Simulation summary

formula	space group	case	functional	remark	result
one additional C atom incorporated in an amorphous Ti₃₅Al₁₅N₅₀ matrix	-	in one cell, at the most stable site, with nearby atoms Ti 2.04, Al 2.07, Ti 2.13, Ti 2.14, Ti 2.24, Ti 2.25 Å away, without zero-point energy	PBEsol on rescaled r2SCAN geometries	not checked against measurements; a most stable site has a host atom moved to another place, and a lower one may have been missed; a learned potential made the glass	solution energy at the most stable site (per atom, from diamond) -0.20 eV
TiC (titanium carbide)	Fm3̄m	Fe diffusing by the vacancy mechanism, substitutional on the C site, paired with V_C	RPBE on r2SCAN geometries	-	magnetic moment of Fe (in the lowest state) 0.84 μB
H₂* splitting into 2 H* on Ir(211) precovered with 2.2 hfac per nm²	-	1.82 nm² cell, hfac: hexafluoroacetylacetonate	RPBE//rev-vdW-DF2	it may split as it lands; the saddle is mainly another motion than the bond's breaking	activation barrier from the adsorbed reactant 0.18 eV
fluorinated bixbyite Y2O3(111), with 3.1 bridging F per nm², after adsorbing 4.1 HF per nm²	-	1.94 nm² cell	HSE06//r2SCAN+rVV10	a rebuilt layer, which a real surface needn't reach	highest occupied level of the slab's upper half (relative to vacuum) -6.21 eV; lowest unoccupied level of the slab's upper half (relative to vacuum) -1.10 eV
an extra Co atom in amorphous Sc2O3	-	charge 0, mean over cells' lowest sites	PBEsol on r2SCAN geometries	not checked against measurements; a learned potential made the glass	solution energy (against bulk Co) 2.19 eV; solution energy (against a free Co atom) -3.63 eV
reaction Hf(Cp)* + H* → Hf* + CpH* on Hf/N-terminated HfN(100)	-	-	optB88-vdW//rev-vdW-DF2	the same calculation in rev-vdW-DF2 missed its lab check; a lower minimum lies just before the saddle; only an estimate, as no saddle converged	activation barrier from the separately adsorbed reactants 2.24 eV
antipolar orthorhombic (Pbca) Hf₀.₅Zr₀.₅O₂ co-doped with 6.25 cat.% La and 6.25 cat.% Ta	-	coherent with the (001) plane of the polar phase at +2% biaxial strain, in its own most stable orientation, one SQS supercell (Hf₁₄Zr₁₄La₂Ta₂O₆₄)	r2SCAN+rVV10	-	effective coordination number of La 6.9; mean bond length of La 2.391 Å; effective coordination number of Hf 6.7; mean bond length of Hf 2.150 Å; effective coordination number of Zr 6.7; mean bond length of Zr 2.164 Å
AlN (aluminum nitride)	-	substitutional Ag on the Al site (Ag(Al)), M_tot = 2 μ_B at q = 0, M_tot = 1 μ_B at q = -1	DD-r2SCAN	-	transition level above valence band (0/-1) 2.20 eV; transition level below conduction band (0/-1) 4.45 eV